1. InGaZnO4 (amorphous, quench rate = 3 K/ps), Ga atom (bonded to 5 O; 3.14 Å from the defect) at an O vacancy holding two H (charge +2; as one H on metal and a hydroxyl; the missing O was bonded to 3 In and 1 Zn; nearest metals In at 2.1 Å, In at 2.1 Å, In at 2.6 Å, Zn at 2.7 Å and Ga at 3.2 Å): LAK on r2SCAN geometries (remark: such values missed their lab check; a learned potential made the glass; the sign means little, as η is near 1) ⁷¹Ga quadrupole coupling C_Q (eQV_zz/h) -16.6 MHz